Calculated properties

Crystal; Symmetry; Method; E_exf per unit area [meV Å⁻²]; Exfoliation energy per atom [meV atom⁻¹]; Density of states D(E_F) of the free-standing layer [per eV per atom]; Single-layer work function Φ [eV]; Layer thickness between outermost atomic planes [Å]
PdMo6Te6; C2; r2SCAN+rVV10; 22.4; 69; 0.45; 4.92; 6.41